Q: What does r²SCAN give for a freestanding (111) thin film (t = 1.1 nm) of Rh (Fm-3m) (5 atomic layers, with 8 H atoms/nm² adsorbed in an ordered layer on the top face, 300 K, current along [1-21]) (remark: not checked against measurements; magnetic here, unlike the bulk, perhaps spuriously; functionals differ widely on its moments)?
A: The ballistic conductance per width is 23.7 G₀/nm, the ballistic conductance per cross-sectional area is 1.67 ×10¹⁵ S/m², the ratio to the bulk's ballistic conductance per area is 0.724, the ratio to the bulk's conductivity (at the same constant relaxation time) is 0.570, the share of the ballistic conductance in the majority spin channel is 50 % and the ratio to the clean film's ballistic conductance (along the same crystal direction) is 0.963.

Task: estimate the PBEsol + non-self-consistent spin-orbit coupling on rescaled r2SCAN geometries result for a free-standing 0.59 nm thick (001) film of NbAs (I41md) (4 atomic layers, unlike faces with the top one Nb-terminated, with 8.3 N atoms/nm² adsorbed in an ordered layer on the top face, 300 K, current along the more conductive in-plane <100> axis) (remark: not checked against measurements).
Answer: ballistic conductance per width 5.99 G₀/nm, ballistic conductance per cross-sectional area 0.794 ×10¹⁵ S/m², ratio to the bulk's ballistic conductance per area 17.1 and ratio to the bulk's conductivity (at the same constant relaxation time) 13.9